With hybrid DFT (HSE06), we obtain for TaMoPt4 (Pmmm) (remark: without LO-TO splitting) a maximum zone-center phonon frequency (no LO-TO splitting) of 201 cm⁻¹.
Calculations on ReCoGe (P63/mmc, hexagonal) with DFT (r2SCAN) (remark: without LO-TO splitting) yield a maximum zone-center phonon frequency (no LO-TO splitting) of 285 cm⁻¹.
With MACE-MPA-0 (machine-learned potential), we obtain for Sc3Cu2Zn (P4/mmm) (-1% uniaxial strain along [110]) (remark: without LO-TO splitting) a maximum zone-center phonon frequency (no LO-TO splitting) of 166 cm⁻¹.
Calculations on ZrNb2Pd3Zn6 (Imm2, orthorhombic) with DFT (PBEsol) (remark: without LO-TO splitting) yield a maximum zone-center phonon frequency (no LO-TO splitting) of 234 cm⁻¹.
With DFT (r2SCAN), we obtain for CsKSe (P42/mmc, tetragonal) (with the lattice vectors of CsKS) (remark: without LO-TO splitting) a maximum zone-center phonon frequency (no LO-TO splitting) of 140 cm⁻¹.
Calculations on ScInAl2N4 (P-4m2) with DFT (PBEsol) (remark: without LO-TO splitting) yield a maximum zone-center phonon frequency (no LO-TO splitting) of 734 cm⁻¹.
With optB86b-vdW, we obtain for MgHfPtZn (F-43m) (remark: without LO-TO splitting) a maximum zone-center phonon frequency (no LO-TO splitting) of 268 cm⁻¹.
Calculations on B11 TiAg (+1.6% strain applied along the [110] axis) with EAM (force field) (remark: without LO-TO splitting) yield a maximum zone-center phonon frequency (no LO-TO splitting) of 258 cm⁻¹.
With DFT (r2SCAN), we obtain for hexagonal CsVCl3 (P63/mmc) (remark: not the ground state; without LO-TO splitting) a maximum zone-center phonon frequency (no LO-TO splitting) of 327 cm⁻¹.
With hybrid DFT (HSE06), we obtain for InAl2GaBAs5 (Cm, monoclinic) (remark: without LO-TO splitting) a maximum zone-center phonon frequency (no LO-TO splitting) of 604 cm⁻¹.
Calculations on MnOsAl (P4/nmm, tetragonal) with DFT (r2SCAN) (remark: without LO-TO splitting) yield a maximum zone-center phonon frequency (no LO-TO splitting) of 392 cm⁻¹.
With HSE12, we obtain for Heusler MnIr2Ga (remark: without LO-TO splitting) a maximum zone-center phonon frequency (no LO-TO splitting) of 267 cm⁻¹.
Calculations on disodium tellurate (Na2TeO4) (I4/mmm, tetragonal) with DFT (r2SCAN) (remark: without LO-TO splitting) yield a maximum zone-center phonon frequency (no LO-TO splitting) of 767 cm⁻¹.
With DFT (r2SCAN), we obtain for In3GaSb4 (Pmm2, orthorhombic) (remark: without LO-TO splitting) a maximum zone-center phonon frequency (no LO-TO splitting) of 202 cm⁻¹.
Calculations on YLu2F3Br6 (C2/m) (-0.5% uniaxial strain along [001]) with r2SCAN+D3(BJ) (remark: without LO-TO splitting) yield a maximum zone-center phonon frequency (no LO-TO splitting) of 523 cm⁻¹.
Calculations on La2Co3Ge (R-3m, rhombohedral) with PET-OMat-S (machine-learned potential) (remark: without LO-TO splitting) yield a maximum zone-center phonon frequency (no LO-TO splitting) of 239 cm⁻¹.